{"compound": "Ca2Mg3Sn4", "space_group": "Cmce, #64", "method": "r²SCAN", "states at Fermi level with spin-orbit coupling [per eV per atom]": 0.55}
{"compound": "Mn2Ga2Ge", "space_group": "C2/m, #12", "method": "r²SCAN", "electrons per atom (filled shells, Ge 4s)": 1.4, "band centre from the Fermi level (filled shells, Ge 4s) [eV]": -9.34, "electrons per atom (filled shells, Ge 4p)": 2.9, "band centre from the Fermi level (filled shells, Ge 4p) [eV]": -3.92}
{"compound": "Mg3Hf2TiN6", "space_group": "C2/m, #12", "method": "r²SCAN", "nearest neighbours (Ti–N) [Å]": 2.11, "nearest neighbours (Hf–N) [Å]": 2.16, "nearest neighbours (Mg–N) [Å]": 2.19}
{"compound": "Ca8Mg5Fe2Si16O48", "space_group": "C2, #5", "method": "r2SCAN+U", "calculated band gap [eV]": 2.83}
{"compound": "La3AgAu2", "space_group": "P4/mmm", "method": "r²SCAN", "plasma frequency [eV]": 4.91, "rms Fermi velocity [×10⁵ m/s]": 5.88, "resistivity times mean free path [×10⁻¹⁶ Ω m²]": 12.7, "lowest plasma frequency [eV]": 4.53, "highest plasma frequency [eV]": 5.08, "resistivity times mean free path along best axis [×10⁻¹⁶ Ω m²]": 12.0}
{"compound": "LiMnNpO6", "space_group": "P4_2nm, #102", "method": "r²SCAN", "distance to the next valence band of its spin [eV]": 0.00}
{"compound": "IrTa(PO4)3", "space_group": "P1, #1", "method": "r²SCAN", "mean Bader basin volume (Ir) [Å³]": 12.0, "mean Bader basin volume (Ta) [Å³]": 8.9, "mean Bader basin volume (P) [Å³]": 2.8, "mean Bader basin volume (O) [Å³]": 15.7}
{"compound": "LaNi4Sn6", "space_group": "Fmm2, #42", "method": "r²SCAN", "electrons per atom (filled shells, La 5d)": 2.4, "band centre from the Fermi level (filled shells, La 5d) [eV]": -2.87, "electrons per atom (filled shells, La 4f)": 0.2, "band centre from the Fermi level (filled shells, La 4f) [eV]": -1.76, "electrons per atom (filled shells, Ni 3d)": 9.0, "band centre from the Fermi level (filled shells, Ni 3d) [eV]": -2.19}
{"compound": "Cu2SnS3", "space_group": "Cmc21", "method": "r²SCAN", "nearest neighbours (Cu–S) [Å]": 2.29, "nearest neighbours (Sn–S) [Å]": 2.40}
{"compound": "Cr2N (dichromium nitride)", "space_group": "I4_1/amd, #141", "method": "r²SCAN", "permittivity at 633 nm (ε1)": 4.5, "permittivity at 633 nm (ε2)": 14}
{"compound": "Ba2MgPoO6", "space_group": "Fm-3m", "method": "HSE", "calculated least direct gap [eV]": 2.02, "calculated band gap with spin-orbit coupling [eV]": 2.06, "calculated least direct gap with spin-orbit coupling [eV]": 2.06}
{"compound": "MgRuSi", "space_group": "Pnma", "method": "r²SCAN", "bulk modulus [GPa]": 145}